Calculated properties

Calculations on the decomposition of CH2OH* to CH2* + OH* on the Si-terminated (10-11) facet of hexagonal-phase MoSi2 with harmonic transition-state theory on optB88-vdW//rev-vdW-DF2 (remark: the same calculation in rev-vdW-DF2 missed its lab check on barriers) yield a log10 of the backward rate constant in s⁻¹ (300 °C, per site at unit coverages) of -6.9.
Calculations on cyclo[CH2CH2CH2CH2CH2]_ads → cyclo[CH2CH2CH2CH2CH]_ads + H_ads at the molybdenum (110) surface with harmonic transition-state theory on RPBE//rev-vdW-DF2 yield a log10 of the backward rate constant in s⁻¹ (300 °C, per site at unit coverages) of 3.2 and a log10 of the reaction probability per collision from the gas (300 °C) of -13.7.
Calculations on the reaction NH* + O* → OH* + N* on Si-terminated CoSi2(111) with harmonic transition-state theory on optB88-vdW//rev-vdW-DF2 (remark: the same calculation in rev-vdW-DF2 missed its lab check on barriers; the surface itself rearranges) yield a log10 of the backward rate constant in s⁻¹ (300 °C, per site at unit coverages) of 11.3.
With harmonic transition-state theory on rev-vdW-DF2, we obtain for the reaction O2* → 2 O* on Al-terminated RuAl(100) precovered with 16.7 O per nm² (1.07 nm² cell) (remark: this method missed its lab check on clean surfaces' barriers; the surface itself rearranges; the layer rearranges into a lower form than its reference; the layer has a lower arrangement that the search missed; the barrier may be too high, as the path starts above the reactants' lowest state; counts from the reactant's rearranged layer; the top may be too high, as its layer is in a higher form than the reactant's; no saddle was found on the path) a log10 of the backward rate constant in s⁻¹ (300 °C, per site at unit coverages) of -59.0.
With harmonic transition-state theory on r2SCAN+rVV10//rev-vdW-DF2, we obtain for SiH2SiH2(ad) → 2 SiH2(ad) on RuSi(110) (CsCl type, Ru/Si-terminated) (remark: the same calculation in rev-vdW-DF2 missed its lab check on barriers) a log10 of the backward rate constant in s⁻¹ (300 °C, per site at unit coverages) of 10.3.
With harmonic transition-state theory on RPBE//rev-vdW-DF2, we obtain for CH2C* dissociation into CH2* and C* on the Si-terminated TaSi2(10-12) surface (remark: the surface itself rearranges) a log10 of the backward rate constant in s⁻¹ (300 °C, per site at unit coverages) of 8.7.
With harmonic transition-state theory on RPBE//rev-vdW-DF2, we obtain for the dissociation of adsorbed CH3NH into adsorbed CH3 and NH on the Si-terminated C54 TiSi2(111) surface (remark: a lower minimum than the products' lies just after the saddle) a log10 of the backward rate constant in s⁻¹ (300 °C, per site at unit coverages) of -4.1.
With harmonic transition-state theory on optB88-vdW//rev-vdW-DF2, we obtain for the reaction NbH(Cp)* → NbH* + (Cp)* on Si-terminated NbSi2(10-12) (remark: the same calculation in rev-vdW-DF2 missed its lab check on barriers; the surface itself rearranges; no saddle, and the path may rise further) a log10 of the backward rate constant in s⁻¹ (300 °C, per site at unit coverages) of 8.2.
Calculations on RuOF4* + Al* → RuOF3* + AlF* on Ru(0001) with harmonic transition-state theory on optB88-vdW//rev-vdW-DF2 (remark: the same calculation in rev-vdW-DF2 missed its lab check on barriers; further bonds break past the saddle) yield a log10 of the backward rate constant in s⁻¹ (300 °C, per site at unit coverages) of -6.5.
With harmonic transition-state theory on optB88-vdW//rev-vdW-DF2, we obtain for N2_ad → 2 N_ad on Rh(111) with a preadsorbed O layer of 9.9 atoms nm⁻² (cell cross-section 1.01 nm^2) (remark: the same calculation in rev-vdW-DF2 missed its lab check on clean surfaces' barriers; the layer rearranges into a higher form than its reference, and a lower one may exist; the barrier may be too high, as the path starts above the reactants' lowest state; the search may have missed a lower arrangement of the layer) a log10 of the backward rate constant in s⁻¹ (300 °C, per site at unit coverages) of 1.4.
Calculations on the decomposition of chemisorbed or physisorbed SiH2I to surface-bound SiHI and H on Co/Si-terminated CoSi(100) with harmonic transition-state theory on RPBE//rev-vdW-DF2 (remark: a bond is so stretched that an adsorbate may be little more than its pieces) yield a log10 of the backward rate constant in s⁻¹ (300 °C, per site at unit coverages) of 12.4.
With harmonic transition-state theory on RPBE//rev-vdW-DF2, we obtain for *SiCl3I → *SiCl2I + *Cl on NiSi2(111) (Si-terminated) a log10 of the backward rate constant in s⁻¹ (300 °C, per site at unit coverages) of -3.4 and a log10 of the reaction probability per collision from the gas (300 °C) of -15.0.